Relaxed structures from a DFT study of the ligand transfer O* + POCl3 → O-POCl2* + Cl*, which hands Cl to a top Zn atom (originally bonded to 3 O) on bare wurtzite ZnO(10-10)

They can include metastable forms and reference structures, such as a clean host or a free molecule. Learned potentials proposed many of the starting structures, and made any amorphous part.

A slab (Cl3O65PZn64), relaxed in r2SCAN+rVV10 with the first 64 atoms held:
133
Lattice="12.232 0 0 -5.4269 10.9622 0 0 0 27.5" pbc="T T F"
O 2.527 0.332 6
O 8.643 0.332 6
O 4.228 3.072 6
O 10.344 3.072 6
O -0.187 5.813 6
O 5.929 5.813 6
O 1.514 8.554 6
O 7.63 8.554 6
Zn 0.992 1.289 6.344
Zn 7.108 1.289 6.344
Zn 2.693 4.03 6.344
Zn 8.809 4.03 6.344
Zn -1.722 6.77 6.344
Zn 4.394 6.77 6.344
Zn -0.02 9.511 6.344
Zn 6.096 9.511 6.344
Zn 3.892 1.382 6.815
Zn 10.008 1.382 6.815
Zn -0.522 4.123 6.815
Zn 5.593 4.123 6.815
Zn 1.179 6.863 6.815
Zn 7.295 6.863 6.815
Zn -3.236 9.604 6.815
Zn 2.88 9.604 6.815
O 5.562 0.35 6.964
O 11.678 0.35 6.964
O 1.147 3.091 6.964
O 7.263 3.091 6.964
O 2.848 5.832 6.964
O 8.964 5.832 6.964
O -1.566 8.572 6.964
O 4.55 8.572 6.964
O 3.349 1.715 8.765
O 9.465 1.715 8.765
O -1.066 4.455 8.765
O 5.05 4.455 8.765
O 0.635 7.196 8.765
O 6.751 7.196 8.765
O -3.779 9.936 8.765
O 2.336 9.936 8.765
Zn 6.102 0.01 8.878
Zn 12.218 0.01 8.878
Zn 1.687 2.75 8.878
Zn 7.803 2.75 8.878
Zn 3.389 5.491 8.878
Zn 9.505 5.491 8.878
Zn -1.026 8.231 8.878
Zn 5.09 8.231 8.878
Zn 3.021 0.02 9.675
Zn 9.136 0.02 9.675
Zn 4.722 2.76 9.675
Zn 10.838 2.76 9.675
Zn 0.307 5.501 9.675
Zn 6.423 5.501 9.675
Zn 2.008 8.242 9.675
Zn 8.124 8.242 9.675
O 0.285 1.722 9.758
O 6.401 1.722 9.758
O 1.986 4.463 9.758
O 8.102 4.463 9.758
O -2.428 7.203 9.758
O 3.688 7.203 9.758
O -0.727 9.944 9.758
O 5.389 9.944 9.758
O 2.465 0.348 11.541
O 7.607 8.56 11.545
O 8.594 0.363 11.55
Zn 0.798 1.386 11.639
Zn 6.918 1.398 11.621
O 4.182 3.077 11.583
O 10.313 3.057 11.581
Zn 2.511 4.139 11.646
Zn 8.659 4.141 11.615
O -0.198 5.799 11.572
O 5.922 5.87 11.595
Zn -1.884 6.842 11.639
Zn 4.228 6.89 11.636
O 1.517 8.557 11.561
Zn -0.174 9.577 11.606
Zn 5.964 9.615 11.618
O 5.496 0.369 12.443
Zn 5.556 4.155 12.44
Zn -3.179 9.568 12.43
Zn 3.802 1.372 12.505
Zn 9.959 1.356 12.513
O 7.232 3.117 12.487
Zn -0.51 4.087 12.463
Zn 1.19 6.855 12.463
Zn 7.338 6.904 12.529
O -1.524 8.532 12.52
Zn 2.895 9.63 12.46
O 11.634 0.343 12.569
O 1.169 3.063 12.58
O 2.879 5.828 12.573
O 8.961 5.813 12.551
O 4.576 8.602 12.569
O -3.789 9.921 14.22
Zn 7.818 2.915 14.348
O 2.244 9.925 14.282
Zn 0.464 10.854 14.291
Zn 0.116 0.083 14.393
O 9.419 1.71 14.409
O -1.083 4.435 14.364
O 5.093 4.397 14.413
O 0.638 7.181 14.364
Zn 5.08 8.18 14.412
O 3.403 1.616 14.481
Zn 1.759 2.734 14.535
Zn 3.408 5.482 14.527
Zn 9.486 5.513 14.503
O 6.806 7.297 14.458
Zn -1.066 8.216 14.497
Zn -1.256 2.637 14.995
Zn 4.99 2.555 14.976
Zn 0.467 5.377 14.972
Zn 6.579 5.487 15.007
Zn 2.159 8.166 14.994
O 6.602 1.57 15.179
O 0.317 1.723 15.292
O 2.026 4.447 15.321
O 8.096 4.481 15.342
O -2.42 7.173 15.287
O 3.727 7.216 15.31
O -0.748 9.903 15.308
Zn 8.278 0.457 15.376
Zn -3.922 8.299 15.364
Zn -2.41 10.797 15.374
O 5.555 9.897 15.564
P 4.933 10.105 16.939
O 3.463 10.404 16.927
Cl -3.561 9.784 17.173
Cl 11.266 0.632 17.899
Cl 5.269 8.485 18.043
